Relaxed structures from a DFT study of interstitial Zn at the Ga core of the Lomer edge dislocation in GaAs (F-43m)

They can include metastable forms and reference structures, such as a clean host or a free molecule. Learned potentials proposed many of the starting structures, and made any amorphous part.

The defect in the dipole's cell (As280Ga280Zn), relaxed in r2SCAN:
561
Lattice="19.9079 -20.1493 -2.0116 19.9108 20.1493 1.9971 0 0 16.0337" pbc="T T T"
Ga 19.935 -18.003 -0.008
As 22.027 -16.56 -0.009
As 18.071 -16.499 -0.007
Ga 24.432 -12.283 -0.008
Ga 20.443 -12.243 -0.007
Ga 16.545 -12.141 -0.007
Ga 12.63 -11.98 -0.005
As 26.511 -10.892 -0.011
As 18.531 -10.75 -0.007
As 22.457 -10.809 -0.008
As 10.615 -10.673 -0.004
As 14.637 -10.677 -0.006
Ga 8.629 -6.679 -0.003
Ga 12.602 -6.679 -0.005
Ga 16.506 -6.562 -0.006
Ga 20.382 -6.48 -0.008
Ga 24.392 -6.47 -0.01
Ga 28.48 -6.389 -0.011
Ga 32.57 -6.389 -0.012
As 10.615 -5.366 -0.004
As 6.727 -5.222 -0.003
As 14.504 -5.223 -0.005
As 18.367 -5.043 -0.007
As 22.329 -5.029 -0.009
As 26.368 -4.98 -0.009
As 34.682 -4.979 -0.014
As 30.525 -4.868 -0.011
Ga 9.314 -1.283 -0.003
Ga 11.916 -1.281 -0.005
Ga 5.462 -0.866 -0.002
Ga 15.768 -0.865 -0.006
Ga 1.51 -0.747 -0.001
Ga 19.721 -0.747 -0.008
Ga 23.746 -0.701 -0.008
Ga 37.305 -0.7 -0.015
Ga 27.812 -0.625 -0.011
Ga 33.238 -0.625 -0.012
As 19.543 -19.402 1.997
Ga 18.294 -15.088 1.998
Ga 22.251 -15.138 1.997
As 20.328 -13.663 1.997
As 24.339 -13.736 1.996
As 16.474 -13.516 1.998
Ga 18.534 -9.358 1.997
Ga 22.464 -9.365 1.996
Ga 26.505 -9.401 1.994
Ga 10.615 -9.333 2
Ga 14.629 -9.333 1.998
As 8.605 -8.016 2.002
As 12.625 -8.016 2
As 16.578 -7.93 1.998
As 20.477 -7.901 1.997
As 24.472 -7.931 1.995
As 28.511 -7.886 1.993
Ga 10.616 -4.046 2.003
Ga 6.832 -3.857 1.994
Ga 14.399 -3.857 1.991
Ga 18.187 -3.639 2.002
Ga 22.146 -3.598 1.996
Ga 26.235 -3.522 1.995
Ga 34.815 -3.521 1.991
Ga 30.525 -3.369 1.993
As 8.803 -2.513 2.029
As 12.428 -2.513 2.027
As 5.094 -2.228 2.015
As 16.137 -2.227 2.011
As 20.062 -2.149 1.998
As 24.07 -2.12 1.997
As 36.98 -2.119 1.989
As 28.225 -2.019 1.994
As 32.824 -2.019 1.992
Ga 8.094 1.899 2.021
Ga 13.139 1.898 2.018
Ga 4.025 2.097 2.007
Ga 17.208 2.097 2.001
Ga 21.206 2.146 1.998
Ga 25.125 2.21 1.995
Ga 35.927 2.21 1.991
Ga 28.792 2.677 1.995
Ga 32.258 2.676 1.991
As 10.615 3.023 1.952
As 6.203 3.484 2.003
As 15.029 3.483 2.001
As 19.114 3.589 1.999
As 23.069 3.649 1.996
As 26.771 3.934 1.995
As 34.279 3.933 1.991
As 30.525 4.275 1.993
Ga 8.6 7.717 2.003
Ga 12.633 7.717 2.002
Ga 16.71 7.865 2.001
Ga 20.698 7.907 1.997
Ga 24.595 8.009 1.996
Ga 28.511 8.169 1.994
As 10.616 9.236 2
As 14.63 9.257 2
As 18.684 9.34 1.998
As 22.61 9.4 1.996
As 26.503 9.472 1.995
Ga 24.636 13.587 1.995
Ga 16.75 13.679 1.999
Ga 20.759 13.669 1.997
As 18.812 15.12 1.998
As 22.774 15.106 1.996
Ga 19.942 -18.002 4.001
As 22.037 -16.563 4
As 18.075 -16.5 4.001
Ga 24.432 -12.283 4
Ga 20.443 -12.242 4.001
Ga 16.545 -12.14 4.002
Ga 12.63 -11.979 4.004
As 26.51 -10.889 3.998
As 18.53 -10.75 4.002
As 22.456 -10.809 4.001
As 10.615 -10.672 4.005
As 14.637 -10.676 4.003
Ga 8.629 -6.675 4.005
Ga 12.602 -6.675 4.003
Ga 16.5 -6.559 4
Ga 20.382 -6.48 4.003
Ga 24.39 -6.469 3.999
Ga 28.48 -6.388 3.998
Ga 32.57 -6.389 3.997
As 10.615 -5.365 4.011
As 6.729 -5.215 4.002
As 14.501 -5.215 4
As 18.367 -5.044 4.007
As 22.328 -5.029 4
As 26.367 -4.979 4
As 34.683 -4.979 3.995
As 30.525 -4.868 3.998
Ga 9.399 -1.212 4.026
Ga 11.833 -1.213 4.025
Ga 5.524 -0.829 4.015
Ga 15.707 -0.829 4.011
Ga 1.523 -0.744 4.009
Ga 19.709 -0.744 4.002
Ga 23.741 -0.7 4.001
Ga 37.31 -0.699 3.994
Ga 27.811 -0.625 3.998
Ga 33.239 -0.624 3.997
As 7.724 0.522 4.022
As 13.507 0.523 4.02
As 3.661 0.697 4.011
As 17.57 0.697 4.004
As 21.597 0.746 4.002
As 25.622 0.829 4
As 35.429 0.829 3.995
As 29.281 1.34 3.999
As 31.768 1.34 3.996
Ga 10.617 4.623 4.017
Ga 6.396 4.92 4.015
Ga 14.837 4.921 4.012
Ga 18.891 5.011 4.005
Ga 22.847 5.061 4.001
Ga 26.68 5.305 3.999
Ga 34.371 5.304 3.996
Ga 30.526 5.574 3.997
As 8.578 6.208 4.003
As 12.656 6.209 4.003
As 16.802 6.412 4.005
As 20.813 6.486 4.001
As 24.666 6.634 4
As 28.517 6.837 3.998
As 32.534 6.837 3.997
Ga 10.617 10.743 4.006
Ga 14.637 10.748 4.005
Ga 18.678 10.784 4.002
Ga 22.608 10.792 4
Ga 26.512 10.816 3.999
As 16.67 12.218 4.003
As 20.664 12.248 4.002
As 24.563 12.22 3.999
As 12.631 12.263 4.004
Ga 22.955 16.51 4.005
Ga 18.996 16.551 4.003
As 21.079 18 4.003
As 19.545 -19.402 6.004
Ga 18.295 -15.088 6.006
Ga 22.254 -15.138 6.003
As 20.33 -13.663 6.005
As 24.343 -13.738 6.002
As 16.474 -13.516 6.006
Ga 18.531 -9.355 6.005
Ga 22.462 -9.364 6.005
Ga 26.502 -9.398 6.002
Ga 10.615 -9.329 6.008
Ga 14.628 -9.331 6.007
As 8.605 -8.013 6.01
As 12.625 -8.013 6.008
As 16.576 -7.927 6.005
As 20.476 -7.902 6.006
As 24.469 -7.928 6.003
As 28.511 -7.886 6.002
Ga 10.615 -4.025 6.011
Ga 6.839 -3.857 6.009
Ga 14.393 -3.858 6.007
Ga 18.177 -3.628 6.007
Ga 22.144 -3.597 6.004
Ga 26.234 -3.521 6.004
Ga 34.816 -3.521 5.999
Ga 30.525 -3.369 6.001
As 8.791 -2.509 6.012
As 12.44 -2.51 6.012
As 5.107 -2.219 6.016
As 16.124 -2.218 6.012
As 20.06 -2.148 6.006
As 24.069 -2.119 6.005
As 36.981 -2.118 5.998
As 28.226 -2.019 6.002
As 32.824 -2.019 6.001
Ga 8.176 1.917 6.019
Ga 13.056 1.918 6.017
Ga 4.045 2.102 6.014
Ga 17.187 2.103 6.008
Ga 21.199 2.147 6.006
Ga 25.121 2.211 6.004
Ga 35.93 2.211 5.999
Ga 28.791 2.677 6.003
Ga 32.259 2.676 6
As 10.616 3.089 6.016
As 6.234 3.47 6.012
As 14.998 3.47 6.009
As 19.104 3.586 6.008
As 23.065 3.649 6.005
As 26.769 3.933 6.003
As 34.281 3.933 6
As 30.525 4.275 6.002
Ga 8.599 7.716 6.009
Ga 12.635 7.716 6.009
Ga 16.71 7.866 6.009
Ga 20.699 7.908 6.005
Ga 24.596 8.009 6.004
Ga 28.511 8.17 6.002
As 10.617 9.234 6.008
As 14.631 9.26 6.01
As 18.685 9.34 6.007
As 22.611 9.4 6.005
As 26.504 9.473 6.003
Ga 24.641 13.591 6.001
Ga 16.751 13.68 6.007
Ga 20.76 13.669 6.007
As 18.814 15.121 6.007
As 22.775 15.105 6.009
Ga 19.942 -18.002 8.008
As 22.037 -16.563 8.007
As 18.075 -16.5 8.009
Ga 24.432 -12.283 8.006
Ga 20.442 -12.241 8.009
Ga 16.544 -12.14 8.01
Ga 12.63 -11.978 8.012
As 26.51 -10.889 8.004
As 22.456 -10.81 8.008
As 10.615 -10.67 8.013
As 14.637 -10.676 8.011
As 18.529 -10.748 8.009
Ga 8.631 -6.672 8.014
Ga 12.6 -6.671 8.012
Ga 16.501 -6.56 8.011
Ga 20.379 -6.477 8.009
Ga 24.39 -6.469 8.007
Ga 28.48 -6.388 8.005
Ga 32.571 -6.388 8.004
As 10.615 -5.36 8.013
As 6.727 -5.219 8.014
As 14.504 -5.219 8.012
As 18.363 -5.041 8.01
As 22.327 -5.028 8.008
As 26.367 -4.979 8.008
As 34.683 -4.979 8.003
As 30.525 -4.868 8.005
Ga 9.399 -1.227 8.013
Ga 11.833 -1.227 8.012
Ga 5.54 -0.82 8.015
Ga 15.692 -0.82 8.011
Ga 1.528 -0.741 8.016
Ga 19.704 -0.741 8.009
Ga 23.739 -0.699 8.009
Ga 37.312 -0.698 8.002
Ga 27.81 -0.625 8.006
Ga 33.24 -0.624 8.005
As 7.739 0.527 8.014
As 13.492 0.527 8.011
As 3.668 0.697 8.016
As 17.564 0.698 8.009
As 21.595 0.746 8.01
As 25.621 0.829 8.008
As 35.431 0.829 8.003
As 29.281 1.34 8.007
As 31.768 1.339 8.004
Ga 10.617 4.633 8.013
Ga 6.401 4.915 8.014
Ga 14.832 4.915 8.011
Ga 18.887 5.011 8.011
Ga 22.846 5.061 8.009
Ga 26.68 5.305 8.008
Ga 34.371 5.305 8.004
Ga 30.526 5.574 8.006
As 8.582 6.208 8.013
As 12.65 6.208 8.012
As 16.797 6.411 8.012
As 20.811 6.486 8.009
As 24.666 6.634 8.008
As 28.517 6.838 8.007
As 32.534 6.838 8.005
Ga 10.617 10.742 8.013
Ga 14.64 10.751 8.013
Ga 18.679 10.785 8.011
Ga 22.61 10.794 8.008
Ga 26.514 10.818 8.007
As 16.672 12.221 8.012
As 20.666 12.248 8.011
As 24.565 12.222 8.006
As 12.631 12.263 8.013
Ga 22.966 16.521 8.01
Ga 18.998 16.552 8.011
As 21.082 18.001 8.011
As 19.543 -19.402 10.012
Ga 18.293 -15.087 10.013
Ga 22.25 -15.138 10.009
As 20.328 -13.663 10.013
As 24.339 -13.737 10.009
As 16.473 -13.516 10.014
Ga 18.532 -9.356 10.014
Ga 22.463 -9.365 10.011
Ga 26.505 -9.401 10.009
Ga 10.615 -9.329 10.017
Ga 14.628 -9.331 10.015
As 8.605 -8.014 10.017
As 12.625 -8.013 10.015
As 16.577 -7.927 10.016
As 20.477 -7.902 10.012
As 24.472 -7.931 10.011
As 28.511 -7.886 10.01
Ga 10.615 -4.025 10.015
Ga 6.84 -3.857 10.018
Ga 14.392 -3.858 10.016
Ga 18.176 -3.628 10.012
Ga 22.143 -3.597 10.012
Ga 26.233 -3.521 10.012
Ga 34.817 -3.521 10.007
Ga 30.526 -3.369 10.01
As 8.791 -2.509 10.014
As 12.441 -2.51 10.013
As 5.108 -2.219 10.014
As 16.124 -2.219 10.009
As 20.059 -2.147 10.012
As 24.068 -2.119 10.013
As 36.982 -2.118 10.006
As 28.224 -2.019 10.01
As 32.825 -2.019 10.009
Ga 8.176 1.918 10.009
Ga 13.056 1.917 10.006
Ga 4.045 2.102 10.018
Ga 17.188 2.102 10.011
Ga 21.199 2.147 10.013
Ga 25.122 2.211 10.012
Ga 35.93 2.211 10.007
Ga 28.791 2.677 10.012
Ga 32.259 2.676 10.008
As 10.616 3.089 10.01
As 6.234 3.47 10.017
As 14.998 3.47 10.014
As 19.104 3.586 10.015
As 23.066 3.649 10.013
As 26.77 3.933 10.012
As 34.281 3.933 10.008
As 30.525 4.275 10.01
Ga 8.599 7.716 10.017
Ga 12.635 7.716 10.017
Ga 16.71 7.866 10.014
Ga 20.7 7.908 10.013
Ga 24.596 8.01 10.012
Ga 28.511 8.171 10.01
As 10.617 9.234 10.018
As 14.631 9.259 10.016
As 18.685 9.339 10.013
As 22.612 9.402 10.013
As 26.504 9.473 10.011
Ga 24.641 13.59 10.012
Ga 16.752 13.681 10.016
Ga 20.762 13.673 10.014
As 18.814 15.121 10.015
As 22.778 15.109 10.013
Ga 19.935 -18.003 12.016
As 22.027 -16.56 12.015
As 18.071 -16.499 12.018
Ga 24.432 -12.283 12.013
Ga 20.443 -12.242 12.017
Ga 16.545 -12.14 12.018
Ga 12.63 -11.979 12.02
As 26.511 -10.892 12.014
As 18.53 -10.75 12.018
As 22.457 -10.809 12.016
As 10.615 -10.672 12.02
As 14.637 -10.676 12.019
Ga 8.628 -6.675 12.022
Ga 12.602 -6.674 12.02
Ga 16.501 -6.559 12.021
Ga 20.382 -6.48 12.015
Ga 24.391 -6.47 12.015
Ga 28.48 -6.389 12.014
Ga 32.571 -6.389 12.013
As 10.615 -5.365 12.015
As 6.729 -5.215 12.025
As 14.502 -5.216 12.023
As 18.367 -5.044 12.013
As 22.329 -5.029 12.015
As 26.367 -4.98 12.016
As 34.682 -4.979 12.011
As 30.525 -4.869 12.014
Ga 9.4 -1.212 12
Ga 11.833 -1.213 12
Ga 5.524 -0.829 12.014
Ga 15.707 -0.829 12.01
Ga 1.523 -0.744 12.024
Ga 19.709 -0.744 12.016
Ga 23.741 -0.7 12.017
Ga 37.31 -0.699 12.01
Ga 27.811 -0.625 12.014
Ga 33.239 -0.624 12.013
As 7.724 0.523 12.006
As 13.508 0.522 12.003
As 3.662 0.696 12.021
As 17.57 0.697 12.014
As 21.597 0.746 12.017
As 25.622 0.829 12.016
As 35.43 0.83 12.012
As 29.281 1.34 12.016
As 31.769 1.34 12.012
Ga 10.617 4.623 12.009
Ga 6.396 4.92 12.013
Ga 14.837 4.92 12.011
Ga 18.891 5.011 12.017
Ga 22.848 5.061 12.017
Ga 26.68 5.305 12.016
Ga 34.371 5.305 12.012
Ga 30.526 5.574 12.014
As 8.577 6.208 12.023
As 12.656 6.208 12.022
As 16.802 6.412 12.019
As 20.814 6.487 12.017
As 24.667 6.634 12.016
As 28.517 6.838 12.014
As 32.534 6.838 12.013
Ga 10.617 10.743 12.02
Ga 14.637 10.748 12.02
Ga 18.678 10.784 12.017
Ga 22.61 10.794 12.018
Ga 26.513 10.817 12.016
As 16.67 12.218 12.019
As 20.664 12.248 12.016
As 24.565 12.222 12.017
As 12.631 12.263 12.021
Ga 22.966 16.521 12.015
Ga 18.999 16.553 12.019
As 21.083 18.002 12.017
As 19.535 -19.402 14.021
Ga 18.294 -15.088 14.022
Ga 22.251 -15.139 14.02
As 20.328 -13.663 14.022
As 24.339 -13.735 14.019
As 16.474 -13.516 14.023
Ga 18.534 -9.358 14.022
Ga 22.464 -9.365 14.021
Ga 26.505 -9.401 14.018
Ga 10.615 -9.332 14.025
Ga 14.629 -9.333 14.024
As 8.605 -8.016 14.025
As 12.624 -8.016 14.024
As 16.578 -7.93 14.023
As 20.477 -7.902 14.021
As 24.472 -7.931 14.02
As 28.51 -7.887 14.018
Ga 10.616 -4.046 14.022
Ga 6.833 -3.857 14.034
Ga 14.4 -3.857 14.031
Ga 18.187 -3.639 14.018
Ga 22.147 -3.599 14.02
Ga 26.235 -3.522 14.02
Ga 34.815 -3.522 14.016
Ga 30.525 -3.37 14.018
As 8.803 -2.512 13.997
As 12.428 -2.514 13.997
As 5.094 -2.228 14.014
As 16.137 -2.227 14.01
As 20.063 -2.15 14.02
As 24.071 -2.12 14.021
As 36.979 -2.119 14.014
As 28.226 -2.019 14.019
As 32.823 -2.019 14.017
Ga 8.094 1.899 14.007
Ga 13.14 1.898 14.005
Ga 4.025 2.097 14.025
Ga 17.207 2.098 14.018
Ga 21.206 2.146 14.022
Ga 25.124 2.21 14.02
Ga 35.927 2.211 14.016
Ga 28.792 2.677 14.02
Ga 32.258 2.676 14.016
As 6.204 3.484 14.025
As 15.029 3.483 14.022
As 19.114 3.589 14.023
As 23.069 3.65 14.021
As 26.771 3.934 14.02
As 34.279 3.933 14.016
As 30.525 4.275 14.018
Ga 8.6 7.717 14.023
Ga 12.633 7.717 14.023
Ga 16.71 7.865 14.022
Ga 20.699 7.907 14.021
Ga 24.596 8.009 14.021
Ga 28.511 8.17 14.019
As 10.617 9.236 14.025
As 14.63 9.257 14.025
As 18.685 9.34 14.022
As 22.61 9.4 14.021
As 26.504 9.473 14.02
Ga 24.642 13.591 14.022
Ga 16.751 13.679 14.023
Ga 20.76 13.669 14.02
As 18.813 15.12 14.022
As 22.774 15.105 14.016
As 10.616 3.022 14.073
As 7.665 0.522 16.031
As 13.567 0.521 16.028
As 3.641 0.701 16.033
As 17.59 0.702 16.026
As 21.605 0.746 16.027
As 25.625 0.829 16.024
As 35.427 0.83 16.02
Zn 10.61 1.074 16.029
As 29.281 1.34 16.024
As 31.768 1.339 16.02
Ga 10.616 4.63 16.03
Ga 6.396 4.921 16.031
Ga 14.836 4.921 16.028
Ga 18.89 5.01 16.028
Ga 22.847 5.061 16.025
Ga 26.68 5.305 16.024
Ga 34.371 5.304 16.02
Ga 30.526 5.574 16.022
As 8.582 6.208 16.03
As 12.651 6.207 16.029
As 16.801 6.414 16.028
As 20.812 6.486 16.026
As 24.666 6.634 16.025
As 28.517 6.837 16.023
As 32.534 6.838 16.021
Ga 10.617 10.743 16.03
Ga 14.637 10.748 16.029
Ga 18.678 10.784 16.027
Ga 22.608 10.792 16.026
Ga 26.512 10.816 16.024
As 16.67 12.219 16.028
As 20.664 12.248 16.025
As 24.563 12.22 16.024
As 12.631 12.263 16.029
Ga 22.955 16.51 16.02
Ga 18.995 16.55 16.027
As 21.079 17.999 16.025
